DFT results

Task: estimate the PET-OMat-S (machine-learned potential) result for MgCoO₂ in Pmn2₁.
Answer: cell volume per atom 12.3 Å³/atom

Q: What does LAK give for quartz-type GeO₂ (+2% equibiaxial strain in (0001))?
A: The E_strain is 1.567 meV atom⁻¹ and the avg. in-plane stress (+ = tension) is 1.425 GPa.

Task: estimate the PBEsol result for Cd₂ZnTe₃ in Cm (Cm configuration).
Answer: cell volume per atom 32.0 Å³/atom

Task: estimate the AM05 result for MnPd₂Sb in P4/mmm (antiferromagnetic order between adjacent (110) planes) (remark: doubtful: it includes the strain energy of another functional's geometry).
Answer: energy relative to the FM-initialized state -119.8 meV per Mn atom

Q: What does GLLB-SC give for In₂GaYN₄ in Pm?
A: The electron effective mass is 0.16 m0.

Q: What does PBEsol give for Ba2CaTi3O9 in Cmmm?
A: The electron effective mass is 0.56 m0.

Task: estimate the GLLB-SC result for PbTiO₃ in Amm2 (keeping the PbZrO₃ lattice).
Answer: calculated E_gap 3.94 eV

Q: What does r2SCAN give for 8H-ZnS (-1.2% equibiaxial strain in (0001))?
A: The hole effective mass mh* harmonically averaged over directions is 0.467 m0, the E_strain is 2.949 meV atom⁻¹ and the avg. in-plane stress (+ = tension) is -1.910 GPa.
Experimentally, unstrained ZnS (phase not stated) has a hole mass of 0.59 m_e.